DFT results

| crystal | symmetry | case | method | result |
|---|---|---|---|---|
| ScAuAl2 intermetallic | #63 | (010) facet | r2SCAN+rVV10 | vacuum work function 3.71 eV |
| Ba24Zr5WO36 (barium zirconium tungsten oxide) | #147 | - | DFT (r2SCAN) | shear elastic modulus 33 GPa; Young's modulus 88 GPa |